Simulation summary

At the PBEsol level, D022 niobium trialuminide (I4/mmm) shows a mean atomic volume of 16 Å³/atom.